crystal	symmetry	functional	transverse elastic wave velocity in the polycrystal [km/s]	elastic-constant Debye temperature T_D [K]
Pt-Rh compound PtRh	Pmmn, #59	GGA-PBEsol	2.708	371.8
ordered Ge₀.₅Si₄.₅C	Pmm2, #25	GFN1-xTB (tight binding)	4.661	590.9
ordered Sc₂Te₂.₅Se₀.₅	C2, #5	GGA-PBEsol	2.173	237.4
LaLu3Co4Si4	I4mm	PET-OMat-S (machine-learned potential)	2.515	321.1
lutetium molybdenum nitride (LuMoN₃)	Cmcm, #63	r²SCAN	3.114	440.5
Pt-In-Sn compound Pt₄In₇Sn	P4̄3m, #215	PET-OMAD-S (machine-learned potential)	1.566	188.8
Zn3Ga3Sb2AsS3	Cm	PET-OMat-S (machine-learned potential)	2.582	295.1
rubidium yttrium scandium selenide (Rb₂YScSe₄)	P2/m, #10	GGA-PBEsol	2.346	254.8